Calculated properties

| Compound | Space group | Case | experiment | Functional | Result |
|---|---|---|---|---|---|
| Na3Sr2CaSb2Bi | Amm2, #38 | (010)-oriented surface, film thickness 13.9 Å | - | r2SCAN | IP 2.73 eV |
| Sr2Au2Bi | P4/mbm | In substituting for Au, 1 in 12 | - | PBEsol | DOS within ~0.4 eV of EF 0.524 states/eV per atom |
| Tl2HfSe3 | P2_1/m, #11 | (010)-oriented surface, film thickness 4.0 Å | - | PBEsol | IP 5.51 eV |
| RhCo8S8 | I4/mmm, #139 | - | - | r2SCAN | unit cell dimension a 6.937 Å; lattice parameter c 9.809 Å |
| TiTe | I41md | neutral Ti vacancy, 36-atom cell, Te-rich | - | r2SCAN | defect formation energy -0.21 eV |
| rhombohedral bismuth ferrite | R3c, #161 | - | ordered moment 3.75 μB (R3c, for Fe) | BEEF-vdW | highest spin moment of any atom 3.706 μ_B |
| 4H-AgI | P63mc | sheet, 1 layer | bulk AgI (cubic): band gap 2.8 eV | HISS | computed band gap 3.55 eV |
| Ti12C3ON2 | Cmm2 | - | - | PBEsol | polycrystalline shear wave velocity 5.051 km/s; elastic-constant Debye temperature TD 721.1 K |